First-principles data

H-terminated Si<sub>0.5</sub>Ge<sub>0.5</sub>(100)-(2×1) with one H per dimer atom, etch step (*GeH)(*Si)2SiH + Cl2(g) → (*GeH)(*Si)SiHCl + *SiCl (Cl2 breaking the Si-Si back bond), at the Si that starts bonded to H at 1.49, Si at 2.35, Si at 2.36 and Ge at 2.46 Å, whose 2.36 Å bond breaks, 1.22 nm² cell
functional: rev-vdW-DF2//r2SCAN+rVV10
remark: not checked against measurements; one random arrangement of the alloy
pre-reaction adsorption energy (negative = favorable): -0.36 eV
product energy minus the sum of the isolated reactant energies: -2.14 eV

a-InGaZnO (In:Ga:Zn = 2:1:2), Ga atom (bonded to 5 O; to 4 O without the defect; 3.36 Å from the defect) at an O vacancy holding two H (charge 0; as two H on metals; the missing O was bonded to 2 In and 1 Zn; nearest metals Zn at 2.0 Å, In at 2.1 Å, Zn at 2.9 Å, In at 3.1 Å and Zn at 3.4 Å)
functional: r²SCAN
remark: not checked against measurements; a learned potential made the glass; includes a lasting rearrangement of the glass; with the core hole its sign may differ
initial-state contribution to the Ga 1s binding energy shift from the average over Ga atoms in the defect-free film: -0.33 eV
initial-state contribution to the Ga 1s binding energy shift, referenced to the same atom with no defect present: -0.41 eV

reaction Rh(C2H4)2(acac)* → Rh(CH3C(O)CHC(CH2)O)(C2H4)2* + H* on Rh(100), acac: acetylacetonate
functional: harmonic transition-state theory on optB88-vdW//rev-vdW-DF2
remark: the same calculation in rev-vdW-DF2 missed its lab check on barriers
log10 k<sub>fwd</sub> (s⁻¹) at 200 °C: 7.3
log10 k<sub>fwd</sub> (s⁻¹) at 300 °C: 8.3
log10 k<sub>fwd</sub> (s⁻¹) at 400 °C: 8.9
log10 of the reverse reaction rate per site in s⁻¹ at unit coverages and 300 °C: 1.6
common logarithm of the reaction probability per molecule striking the surface from the gas at 300 °C: 0.0

HfO<sub>4</sub>Zr (Pc), defect pair of hafnium-site aluminum and hafnium-site aluminum, polar orthorhombic phase, Hf and Zr in alternate (001) planes, charge -1, spin 1/2, about C1 symmetry, nucleus: Al with 6 O at 1.86 to 2.03 Å, part of the defect, 1.86 Å from the atom with the most spin
functional: PBEsol on HSE06 geometries
remark: this charge is never the stable one; the isotropic part lacks core polarization
isotropic component of the aluminum-27 hyperfine interaction: -25.3 MHz
²⁷Al anisotropic hyperfine constant b (A∥ = a + 2b): 1.17 MHz